Simulation summary

[r2SCAN+rVV10] amorphous GeSe2, one He atom, at one cell's lowest site, centred 3.45 Å from the nearest atom of the undisturbed glass, closest contact He to Se 3.47 Å, at rest (remark: a learned potential made the glass): highest harmonic frequency from the guest-only partial Hessian = 130 cm⁻¹, 2nd highest harmonic frequency from the guest-only partial Hessian = 70 cm⁻¹